At the DFT (r2SCAN) level, MnOs3 (P63/mmc) shows a crystal density of 19.13 g/cm³, a cohesive energy of the solid of 6.86 eV per atom and a density of states at the Fermi level of 0.952 per eV per atom.
According to r²SCAN+U, Cu2Cd3O5 (C2/c) has a crystal density of 7.56 g/cm³ and a ΔE vs. competing phases of 32 meV per atom.
At the DFT (r2SCAN) level, Ga3C (P-1) shows a crystal density of 5.36 g/cm³, a ΔE vs. competing phases of 36 meV per atom, a cohesive energy of the solid of 4.00 eV per atom and a density of states at the Fermi level of 0.19 per eV per atom.
At the DFT (r2SCAN) level, Rb4LiInSn3 (Cc) shows a crystal density of 3.73 g/cm³, a ΔE vs. competing phases of -15 meV per atom and a cohesive energy of the solid of 2.20 eV per atom.